Computed values

| formula | space group | functional | calculated band gap Eg [eV] |
|---|---|---|---|
| orthorhombic Ba3WO5Br2 | Cmcm | HSE06 | 5.17 |
| orthorhombic BaYCu10 | Pmmm | r2SCAN | 0.00 |
| tetragonal NaRuIrP2 | I-4m2 | HSE06 | 0.00 |
| LaYSc2S4 | P2/m | r2SCAN | 0.00 |
| orthorhombic RbIn3Br4 | Cmmm | HSE06 | 2.05 |
| orthorhombic CuAsTe | Pnma | HSE06 | 0.00 |
| monoclinic Tl2InPuBr8 | P2/m | HSE06 | 2.60 |
| rhombohedral Ca3Y5S8 | R-3m | r2SCAN | 0.00 |